Calculated properties

optPBE-vdW predicts that AgBiNi3Sn2 (Cm, #8) has a computed energy band gap of 0.00 eV. r²SCAN+SOC gives AgCdMgSc3 (I4/mmm, #139) (-1% biaxial strain parallel to (110)) a near-Fermi-level density of states (DOS, window half-width ≈ 0.4 eV) of 0.869 states/eV per atom. SG4 predicts that AgAuV6 (Pm-3, #200) has a heat of formation of 0.08 eV atom⁻¹. r²SCAN0 predicts that Cl6Cs2CuIr (Fm-3m, #225) has a computed energy band gap of 3.12 eV. GGA-PBEsol gives B3Cr2 (Cmcm, #63) a Debye temperature from elastic constants of 1004 K. HISS predicts that Na2I3BrF2 (I4mm) has a computed direct gap E_g,dir of 2.637 eV and a directionally averaged hole effective mass (harmonic mean) of 0.959 m_e. HSE06 gives CaGeMg (P-62m, #189) (under uniaxial strain of +2.4% in the [0001] direction, other dimensions fixed) a computed energy band gap of 0.15 eV. TASK predicts that AlHf2V (P4/mmm, #123) (lattice fixed to that of Hf2VIn) has a magnetization M of 0.47 μB/atom. r²SCAN+SOC predicts that TaNbPd6 (P-6m2) (+2% biaxial strain in the (11-20) plane) has a near-Fermi-level density of states (DOS, window half-width ≈ 0.2 eV) of 0.483 states/eV per atom. HSE06 gives Al4CoNbNi2 (P4/mmm, #123) a magnetization M of 0.18 μB/atom. r²SCAN gives RuS6Sr3 (R-3c, #167) a heat of formation of -1.29 eV atom⁻¹. MACE-MPA-0 (machine-learned potential) gives C6H10Cl4N4Ni (P-1, #2) (remark: doubtful: it includes the strain energy of another functional's geometry) a heat of formation of -0.22 eV atom⁻¹.